Crystal	Symmetry	Case	Functional	Remark	Result
3C-SiC	F4̄3m	Br-on-C substitution, charge +1, no free-carrier scattering	r2SCAN + T-matrix and Boltzmann transport	this method missed its lab check on dopants that give free carriers; the defect's scattering is probably a little low; may not be converged in the phonon mesh	κph (T = 300 K, n_def = 1 × 10¹⁷ cm⁻³) 500 W/(m·K); lattice component of the thermal conductivity at room temperature with 1 × 10¹⁸ defects per cm³ 472 W/(m·K); lattice thermal conductivity κl (300 K, 1e19 defects/cm³) 374 W/(m·K); lattice thermal conductivity κL (300 K, 1e20 defects/cm³) 202 W/(m·K)
wurtzite AlN	-	Ni-on-Al substitution, charge -1, 2 unpaired electrons, no free-carrier scattering, 1e20 defects/cm³, averaged over directions	PBEsol (partly with r2SCAN force constants) + T-matrix and Boltzmann transport	the same calculation in r2SCAN missed its lab check on dopants that give free carriers; the defect's scattering is probably a little low; leaves out scattering by the defect's spin or reorientation; from a small supercell, whose images affect the defect strongly; sensitive to a small gap between the defect's levels	lattice thermal conductivity at room temperature with defect scattering from force-constant changes only 145 W/(m·K)
C	Fd-3m	interstitial Ar, neutral, 1e20 defects/cm³	HSE06 (partly with r2SCAN force constants) + T-matrix and Boltzmann transport	the same calculation in r2SCAN missed its lab check; from a small supercell, whose images affect the defect strongly	phonon thermal conductivity at room temperature including only the defect's force-constant perturbation and not its mass 1030 W/(m·K)
cubic BAs	-	Mo interstitial defect, neutral, 1e20 defects/cm³	PBEsol (partly with r2SCAN force constants) + T-matrix and Boltzmann transport	the same calculation in r2SCAN missed its lab check; from a small supercell, whose images affect the defect strongly; the force constants are rough	phonon thermal conductivity at room temperature including only the defect's force-constant perturbation and not its mass 95.2 W/(m·K)
rock-salt MgO	-	Na interstitial defect, charge +1, no free-carrier scattering, 1e20 defects/cm³	HSE06 (partly with r2SCAN force constants) + T-matrix and Boltzmann transport	the same calculation in r2SCAN missed its lab check on dopants that give free carriers; the defect's scattering is probably a little low; may not be converged in the phonon mesh	phonon thermal conductivity at room temperature including only the defect's force-constant perturbation and not its mass 34.5 W/(m·K)
α-Ga2O3	R-3c	S on O's site, neutral, 1e20 defects/cm³, averaged over directions	r2SCAN + T-matrix and Boltzmann transport	this method missed its lab check	phonon thermal conductivity at room temperature with mean free paths limited to 20 nm by boundary scattering 5.44 W/(m·K); phonon thermal conductivity at room temperature with mean free paths limited to 100 nm by boundary scattering 8.26 W/(m·K); phonon thermal conductivity at room temperature with mean free paths limited to 1000 nm by boundary scattering 12.2 W/(m·K)
ZnInGaO₄	R3m	As-on-O substitution, ordered model, (1 Ga + 3 Zn)-coordinated O site, neutral, 1 unpaired electron, 1e20 defects/cm³	PBEsol (partly with r2SCAN force constants) + T-matrix and Boltzmann transport	the same calculation in r2SCAN missed its lab check; leaves out scattering by the defect's spin or reorientation; the real, disordered material conducts heat much less well	κL (⊥ c, 300 K) 14.8 W/(m·K); c-axis lattice thermal conductivity κL at room temperature 10.1 W/(m·K)
wurtzite ZnO	P63mc	Ru on Zn's site, charge +2, no free-carrier scattering, averaged over directions	r2SCAN + T-matrix and Boltzmann transport	this method missed its lab check on dopants that give free carriers; the defect's scattering is probably a little low	κph (T = 300 K, n_def = 1 × 10¹⁷ cm⁻³) 48.0 W/(m·K); lattice component of the thermal conductivity at room temperature with 1 × 10¹⁸ defects per cm³ 47.0 W/(m·K); lattice thermal conductivity κl (300 K, 1e19 defects/cm³) 42.3 W/(m·K); lattice thermal conductivity κL (300 K, 1e20 defects/cm³) 27.1 W/(m·K); lattice thermal conductivity at room temperature for a defect concentration of 1 × 10²¹ cm⁻³ 9.86 W/(m·K)
bixbyite In₂O₃	-	P interstitial defect, charge +5, no free-carrier scattering, 1e20 defects/cm³	r2SCAN + T-matrix and Boltzmann transport	this method missed its lab check on dopants that give free carriers; the defect's scattering is probably a little low; rough, as an atom is too loosely held to be harmonic	phonon thermal conductivity at room temperature including only the defect's force-constant perturbation and not its mass 5.39 W/(m·K)
hexagonal GaN	-	Cl interstitial defect, charge +1, no free-carrier scattering, 1e20 defects/cm³, averaged over directions	HSE06 (partly with r2SCAN force constants) + T-matrix and Boltzmann transport	the same calculation in r2SCAN missed its lab check on dopants that give free carriers; the defect's scattering is probably a little low; rough, as a distortion around the defect is nearly unstable	phonon thermal conductivity at room temperature including only the defect's force-constant perturbation and not its mass 62.8 W/(m·K)
zinc-blende GaSb	-	Cu interstitial defect, charge +1, no free-carrier scattering, 1e20 defects/cm³	r2SCAN + T-matrix and Boltzmann transport	this method missed its lab check on dopants that give free carriers; the defect's scattering is probably a little low	phonon thermal conductivity at room temperature with mean free paths limited to 20 nm by boundary scattering 3.76 W/(m·K); phonon thermal conductivity at room temperature with mean free paths limited to 100 nm by boundary scattering 7.70 W/(m·K); phonon thermal conductivity at room temperature with mean free paths limited to 1000 nm by boundary scattering 15.1 W/(m·K)
sphalerite ZnTe	-	Si-on-Te substitution, charge -2, no free-carrier scattering, 1e20 defects/cm³	HSE06 (partly with r2SCAN force constants) + T-matrix and Boltzmann transport	the same calculation in r2SCAN missed its lab check on dopants that give free carriers; the defect's scattering is probably a little low; the change in the bonds probably reaches beyond the atoms calculated	lattice thermal conductivity at room temperature with defect scattering from force-constant changes only 14.5 W/(m·K)